With LAK on r2SCAN geometries, we obtain for an O atom (bonded to 1 Ga and 2 Zn at 1.83 to 2.02 Å) in a-InGaZnO4 model prepared by cooling at 3 K/ps (undefected host, quenched structure no. 7) (remark: such values missed their lab check; a learned potential made the glass) an electric quadrupole coupling constant C_Q of the O-17 nucleus of 3.41 MHz.